the silicon nitride wet-etch step in which aqueous H₃O⁺ breaks the Si-N bond of the model cluster Si(NH₂)F₂-NH₂ by acid hydrolysis (3 further explicit waters, etchant at 1 mol/L, associative path) was studied in r2SCAN-D4/SMD//B3LYP-D4 (remark: this method missed its lab check), where its G_rel (TS4, Si-O formation, 25 °C, zero at separated reactants) equals -52.9 kJ/mol, its Gibbs free energy of the fifth intermediate (adduct) relative to the separated reactants at 25 °C equals -84.5 kJ/mol, its Gibbs energy of the fifth transition state relative to the separated reactants (Si-N breaks and H transfer, 25 °C) equals -27.4 kJ/mol and its G_rel of the product complex (25 °C, reference: infinitely separated reactants) equals -119.4 kJ/mol.

Within ωB97M-V/SMD//B3LYP-D4, the aqueous reaction Si(NH₂)₃-NHSiF₃ + HF + H₃O⁺ (Si–N cleavage, silicon nitride cluster model) (3 further explicit waters, etchant at 1 mol/L, its parts already together, associative path) (remark: this method missed its lab check) is found to have a G_rel (TS4, Si-F formation, 25 °C, zero at separated reactants) of -57.6 kJ/mol, a Gibbs free energy of the fourth intermediate (adduct) relative to the separated reactants at 25 °C of -167.7 kJ/mol, a free energy of TS5 (2 H transfers) relative to isolated reactants at 25 °C of -75.2 kJ/mol, a Gibbs free energy of the fifth intermediate (adduct) relative to the separated reactants at 25 °C of -96.5 kJ/mol, a ΔG(TS6, Si–N cleavage) vs. separated reactants at 25 °C of -94.1 kJ/mol and a G_rel of the product complex (25 °C, reference: infinitely separated reactants) of -188.9 kJ/mol.

the Si(OH)F₂-OSi(OH)₃ + HF₂⁻ + NH₄⁺ reaction (aqueous, Si-O cleavage, SiO₂ cluster model) (3 further explicit waters, etchant at 1 mol/L, its parts already together, associative path) was studied in PBE0-D3(BJ)/SMD//B3LYP-D4 (remark: this method missed its lab check), where its G_rel of the 4th TS (Si–O bond-breaking step, 25 °C, separated reactants as reference) equals 11.1 kJ/mol and its G_rel of the product complex (25 °C, reference: infinitely separated reactants) equals -15.1 kJ/mol.

Si-O hydrolysis aided by H2NCH2CH2NH2 (aqueous, SiO₂ modeled as the cluster Si(OSiH₃)F₂-OSiH₃) (3 further explicit waters, etchant at 1 mol/L, associative path) was studied in ωB97M-V/SMD//B3LYP-D4 (remark: this method missed its lab check), where its G_rel of the 4th TS (Si–O bond-breaking step, 25 °C, separated reactants as reference) equals 19.8 kJ/mol and its G_rel of the product complex (25 °C, reference: infinitely separated reactants) equals -12.5 kJ/mol.

the SiH₂(GeH₃)-GeH₃ + HF₂⁻ + NH₄⁺ reaction (aqueous, Si-Ge cleavage, SiGe cluster model) (3 further explicit waters, etchant at 1 mol/L, its parts already together, associative path) was studied in ωB97M-V/SMD//B3LYP-D4 (remark: this method missed its lab check; in ωB97M-V/SMD it lies below a neighboring minimum, so is no barrier from that side), where its ΔG‡ of TS4 (H transfer) measured from the separated reactants at 25 °C equals 73.6 kJ/mol.

the aqueous cleavage of the Si-O bond of SiF3-OB(OH)3⁻ (a cluster model of borosilicate glass) by water (3 further explicit waters, in pure water, associative path) was studied in ωB97M-V/SMD//B3LYP-D4 (remark: this method missed its lab check; no saddle was found, so a constrained structure stands in for it), where its G_rel of the 4th TS (Si–O bond-breaking step, 25 °C, separated reactants as reference) equals 24.8 kJ/mol.

Within PBE0-D3(BJ)/SMD//B3LYP-D4, the cleavage of the Hf–O bond of the hafnium silicate cluster model Hf(OH)₃-OSi(OH)₃ by HF₂⁻ in water (3 further explicit waters, etchant at 1 mol/L, a path on which the metal first binds the new group) (remark: this method missed its lab check; no saddle was found, so a constrained structure stands in for it; includes the metal's uptake of water; the metal may hold too few waters; forms with a further bridge, which can be much lower, were left out) is found to have a G_rel of the 4th TS (Hf–O bond-breaking step, 25 °C, separated reactants as reference) of -52.7 kJ/mol.

the cleavage of the Si–O bond by aqueous HF₂⁻ in the Si(OH)F₂-OSiH₃ cluster model of SiO₂ (3 further explicit waters, etchant at 1 mol/L, associative path) was studied in ωB97M-V/C-PCM//B3LYP-D4 (remark: this method missed its lab check), where its G_rel of the 4th TS (Si–O bond-breaking step, 25 °C, separated reactants as reference) equals 4.4 kJ/mol and its G_rel of the product complex (25 °C, reference: infinitely separated reactants) equals -17.4 kJ/mol.

the aqueous cleavage of the Ge-O bond of Ge(OH)2F-OGe(OH)3 (a cluster model of GeO2) by HF2⁻ (3 further explicit waters, etchant at 1 mol/L, associative path) was studied in LC-ωPBE-D3(BJ)/SMD//B3LYP-D4 (remark: this method missed its lab check), where its G_rel of the 4th TS (Ge–O bond-breaking step, 25 °C, separated reactants as reference) equals 4.5 kJ/mol and its G_rel of the product complex (25 °C, reference: infinitely separated reactants) equals -21.0 kJ/mol.

the aqueous cleavage of the Si-N bond of Si(OSiH3)(NH2)2-NHSiH3 (a cluster model of silicon oxynitride) by water (helped by H3PO4) (3 further explicit waters, etchant at 1 mol/L, associative path) was studied in ωB97M-V/SMD//B3LYP-D4 (remark: this method missed its lab check; in ωB97M-V/SMD it lies below a neighboring minimum, so is no barrier from that side), where its ΔG‡ of TS4 (H transfer) measured from the separated reactants at 25 °C equals -40.1 kJ/mol.

Within PBE0-D3(BJ)/SMD//B3LYP-D4, the H₃PO₄-assisted Si-O hydrolysis step in aqueous etching of SiO₂ (modeled by the Si(OH)F₂-OSiH₃ cluster) (3 further explicit waters, etchant at 1 mol/L, associative path) (remark: this method missed its lab check) is found to have a G_rel of the 4th TS (Si–O bond-breaking step, 25 °C, separated reactants as reference) of 56.3 kJ/mol and a G_rel of the product complex (25 °C, reference: infinitely separated reactants) of 28.7 kJ/mol.

the aqueous cleavage of the Si-N bond of SiH(NH2)2-NHSiH3 (a cluster model of hydrogen-rich nitride or polysilazane) by water (3 further explicit waters, in pure water, associative path) was studied in ωB97M-V/C-PCM//B3LYP-D4 (remark: this method missed its lab check), where its G_rel of the 4th TS (Si–N bond-breaking step, 25 °C, separated reactants as reference) equals 25.7 kJ/mol and its G_rel of the product complex (25 °C, reference: infinitely separated reactants) equals -30.1 kJ/mol.

Within ωB97M-V/C-PCM//B3LYP-D4, the aqueous cleavage of the Si-O bond of SiF2-O in the ring SiF2O(SiH2O)3 (a cluster model of SiO2) by F⁻ (3 further explicit waters, etchant at 1 mol/L, associative path) (remark: this method missed its lab check) is found to have a G_rel of the 4th TS (Si–O bond-breaking step, 25 °C, separated reactants as reference) of 13.7 kJ/mol and a G_rel of the product complex (25 °C, reference: infinitely separated reactants) of -12.5 kJ/mol.

Within r2SCAN-D4/SMD//B3LYP-D4, the silicon nitride wet-etch step in which aqueous H₃O⁺ breaks the Si-N bond of the model cluster Si(NH₂)₃-NHSiF₃ by acid hydrolysis (3 further explicit waters, etchant at 1 mol/L, associative path) (remark: this method missed its lab check) is found to have a ΔG(TS4) vs. separated reactants (3 H transfers, 25 °C) of -39.0 kJ/mol, a Gibbs free energy of the fourth intermediate (adduct) relative to the separated reactants at 25 °C of -109.7 kJ/mol, a Gibbs energy of the fifth transition state relative to the separated reactants (Si-N breaks and H transfer, 25 °C) of -10.2 kJ/mol and a G_rel of the product complex (25 °C, reference: infinitely separated reactants) of -110.4 kJ/mol.

NH₃-induced splitting of Si(OSiH₃)₂F-OSiH₃ (SiO₂ model cluster) at its Si–O bond under aqueous conditions (3 further explicit waters, etchant at 1 mol/L, associative path) was studied in ωB97M-V/SMD//B3LYP-D4 (remark: this method missed its lab check; the vibrations don't confirm a saddle), where its G_rel of the 4th TS (Si–O bond-breaking step, 25 °C, separated reactants as reference) equals 69.7 kJ/mol.

the acidic hydrolysis of Si(NH₂)₂(OH)-OSiH₃ (a SiON cluster model) at the Si-O bond by H₃O⁺ in aqueous solution (3 further explicit waters, etchant at 1 mol/L, associative path) was studied in ωB97M-V/SMD//B3LYP-D4 (remark: this method missed its lab check), where its G_rel (TS4, Si-O formation, 25 °C, zero at separated reactants) equals -30.5 kJ/mol, its Gibbs free energy of the fourth intermediate (adduct) relative to the separated reactants at 25 °C equals -42.4 kJ/mol, its free energy of TS5 (3 H transfers) relative to isolated reactants at 25 °C equals -12.8 kJ/mol, its Gibbs free energy of the fifth intermediate (adduct) relative to the separated reactants at 25 °C equals -20.3 kJ/mol, its ΔG(TS6, Si–O cleavage) vs. separated reactants at 25 °C equals -14.2 kJ/mol and its G_rel of the product complex (25 °C, reference: infinitely separated reactants) equals -56.7 kJ/mol.

the H₂SO₄-induced splitting of the Si–N bond in a water-solvated silicon nitride cluster (Si(NH₂)₃-NHSiH₃) (3 further explicit waters, etchant at 1 mol/L, its parts already together, associative path) was studied in r2SCAN-D4/SMD//B3LYP-D4 (remark: this method missed its lab check), where its G_rel (TS4, Si-O formation, 25 °C, zero at separated reactants) equals -72.7 kJ/mol, its Gibbs free energy of the fourth intermediate (adduct) relative to the separated reactants at 25 °C equals -126.3 kJ/mol, its Gibbs free energy of the fifth intermediate (adduct) relative to the separated reactants at 25 °C equals -82.9 kJ/mol, its relative Gibbs energy of adduct IM6 at 25 °C (separated reactants = 0) equals -90.9 kJ/mol, its Gibbs energy of the seventh transition state relative to the separated reactants (Si-N breaks, 25 °C) equals -70.5 kJ/mol and its G_rel of the product complex (25 °C, reference: infinitely separated reactants) equals -119.6 kJ/mol.

neutral Si–N hydrolysis of Si(OH)₂F-NHSiH₃ (Si3N4 cluster model) in water (3 further explicit waters, in pure water, associative path) was studied in ωB97M-V/SMD//B3LYP-D4 (remark: this method missed its lab check), where its G_rel of the 4th TS (Si–N bond-breaking step, 25 °C, separated reactants as reference) equals 8.5 kJ/mol and its G_rel of the product complex (25 °C, reference: infinitely separated reactants) equals -19.4 kJ/mol.

the aqueous oxidation of the Si-Si bond of Si(SiH3)F2-SiH3 (a cluster model of silicon) by HO2⁻ (3 further explicit waters, etchant at 1 mol/L, multistep oxidation) was studied in r2SCAN-D4/SMD//B3LYP-D4 (remark: this method missed its lab check), where its Gibbs energy of the fourth transition state relative to the separated reactants (Si-O forms, Si-Si breaks, O-O breaks and H transfer, 25 °C) equals -55.0 kJ/mol and its G_rel of the product complex (25 °C, reference: infinitely separated reactants) equals -580.8 kJ/mol.

the NH₃-induced splitting of the Si–N bond in a water-solvated silicon nitride cluster (Si(NH₂)₂F-NHSiH₃) (3 further explicit waters, etchant at 1 mol/L, associative path) was studied in r2SCAN-D4/SMD//B3LYP-D4 (remark: this method missed its lab check; in ωB97M-V/SMD it lies below a neighboring minimum, so is no barrier from that side), where its ΔG‡ of TS4 (H transfer) measured from the separated reactants at 25 °C equals 50.0 kJ/mol.

Within r2SCAN-D4/SMD//B3LYP-D4, aqueous-phase, H₂PO₄⁻-mediated Si–N hydrolysis of the SiN_x cluster model SiF₃-NHSiH₃ (3 further explicit waters, etchant at 1 mol/L, associative path) (remark: this method missed its lab check; in ωB97M-V/SMD it lies below a neighboring minimum, so is no barrier from that side) is found to have a ΔG‡ of TS4 (H transfer) measured from the separated reactants at 25 °C of -41.4 kJ/mol and a Gibbs energy of the seventh transition state relative to the separated reactants (H transfer, 25 °C) of -40.7 kJ/mol.

Within LC-ωPBE-D3(BJ)/SMD//B3LYP-D4, Si–O bond cleavage in the silicon oxynitride cluster model Si(NHSiH₃)₂(OH)-OSiH₃ by HF together with H₃O⁺ in aqueous solution (3 further explicit waters, etchant at 1 mol/L, its parts already together, associative path) (remark: this method missed its lab check; in ωB97M-V/SMD it lies below a neighboring minimum, so is no barrier from that side) is found to have a ΔG(TS4) vs. separated reactants (2 H transfers, 25 °C) of -9.9 kJ/mol.

the aqueous oxidation of the Ge-Si bond of Ge(SiH3)(OH)2-SiH3 (a cluster model of SiGe) by H2O2 with HF (3 further explicit waters, etchant at 1 mol/L, its parts already together, multistep oxidation) was studied in ωB97M-V/SMD//B3LYP-D4 (remark: this method missed its lab check; no saddle was found, so a constrained structure stands in for it), where its G_rel (TS4, Si-O formation, 25 °C, zero at separated reactants) equals 15.4 kJ/mol.

the aqueous reaction of water with the SiO₂ model cluster Si(OH)F₂-OSiH₃ that breaks the Si–O bond (3 further explicit waters, in pure water, associative path) was studied in r2SCAN-D4/SMD//B3LYP-D4 (remark: this method missed its lab check), where its G_rel of the 4th TS (Si–O bond-breaking step, 25 °C, separated reactants as reference) equals 37.7 kJ/mol and its G_rel of the product complex (25 °C, reference: infinitely separated reactants) equals 10.0 kJ/mol.